With hybrid DFT (HSE06), we obtain for AuCuRb4As2 (C2/m) a calculated smallest direct band-gap energy E_g,dir of 1.73 eV, a calculated fundamental gap including spin–orbit effects of 1.69 eV and a calculated SOC-corrected minimum direct gap of 1.69 eV.

Calculations on BaAuSe2O6 (C2/c) with hybrid DFT (HSE06) yield a calculated smallest direct band-gap energy E_g,dir of 2.36 eV and a calculated fundamental gap including spin–orbit effects of 2.29 eV.

Calculations on Pb2ReF8 (P-1) with hybrid DFT (HSE06) yield a calculated smallest direct band-gap energy E_g,dir of 4.01 eV.

With hybrid DFT (HSE06), we obtain for NpK3Rb2O6 (C2/m) a calculated smallest direct band-gap energy E_g,dir of 3.35 eV, a calculated fundamental gap including spin–orbit effects of 2.94 eV and a calculated SOC-corrected minimum direct gap of 2.95 eV.

Calculations on Pb2Tl2O3 (C2/c) with hybrid DFT (HSE06) yield a calculated smallest direct band-gap energy E_g,dir of 2.17 eV, a calculated fundamental gap including spin–orbit effects of 1.91 eV and a calculated SOC-corrected minimum direct gap of 2.14 eV.

With hybrid DFT (HSE06), we obtain for RbNiFeF6 (P312) a calculated smallest direct band-gap energy E_g,dir of 4.81 eV.

Calculations on Bi3B7O12 (P-1) with hybrid DFT (HSE06) yield a calculated smallest direct band-gap energy E_g,dir of 1.32 eV, a calculated fundamental gap including spin–orbit effects of 0.49 eV and a calculated SOC-corrected minimum direct gap of 0.50 eV.

With hybrid DFT (HSE06), we obtain for RuYBa2O6 (Fm-3m) a calculated smallest direct band-gap energy E_g,dir of 2.38 eV.